Simulation summary

At the r2SCAN+SOC level, Ru2ZnAl3 (Cmmm) shows a DOS within ~0.2 eV of EF of 0.326 states/eV per atom.
At the DFT-HSE06 level, GaAl2BP4 (#160) (-1.2% biaxial strain in the (0001) plane) shows a calculated direct gap Eg,dir of 1.899 eV.
At the DFT-PBEsol level, SnGe3Pb6 (#119) (remark: without LO-TO splitting) shows a maximum zone-center phonon frequency (no LO-TO splitting) of 179 cm^-1.
At the DFT-PBEsol level, Na2ScBiS4 (P2/m) shows a static relative permittivity of 21.5.
At the mTASK level, LaFe2 (#227) shows a DOS within ~0.2 eV of EF of 0.815 states/eV per atom, a degree of spin polarisation around EF of -47.75 % and a largest local magnetic moment (spin contribution) of 2.603 Bohr magnetons.
According to GFN1-xTB (tight binding), ZrSi4C5 (#156) has a hole effective mass (harmonic mean over directions) of 1.306 m₀, an elastic constant C11 of 335.7 GPa, an elastic constant C12 of 111.0 GPa, an elastic constant C13 of 80.22 GPa and an elastic constant C33 of 335.9 GPa.
At the DFT-PBEsol level, WMo2AlC2 (#194) shows an elastic constant C33 of 380.4 GPa, an elastic constant C44 of 113.0 GPa, a Poisson's ratio νH in the Hill approximation of 0.294, a vL (polycrystal) of 6.383 km/s, a S-wave velocity of the polycrystalline material of 3.448 km/s and a θD from the mean sound velocity of 496.6 K.
At the r2SCAN+rVV10 level, MgScTiCSn (#47) (+2.25% uniaxial strain along [010]) shows a DOS within ~0.2 eV of EF of 0.555 states/eV per atom, a strain energy per atom of 4.718 meV per atom and a uniaxial stress (+ tensile, − compressive) of 3.849 GPa.
At the DFT-r2SCAN level, TiMoPtAl (#47) shows an E_f of -0.69 eV per atom.
According to vdW-DF2, B2 TiRu (+2.25% shear strain between [001] and [110]) (remark: without LO-TO splitting) has a maximum zone-center phonon frequency (no LO-TO splitting) of 205 cm^-1.
According to DFT-PBEsol, Mg3AuGa3Ge2 (P-62m) (remark: without LO-TO splitting) has a maximum zone-center phonon frequency (no LO-TO splitting) of 220 cm^-1.
At the DFT-PBEsol level, Li3ClI2 (Imm2) (+1.5% biaxial strain in the (001) plane) shows a lowest q = 0 optical phonon frequency ν_opt (minus sign if imaginary) of 44.07 cm^-1, an average high-frequency dielectric constant of 3.135 and a mean long-wavelength refractive index of 1.770.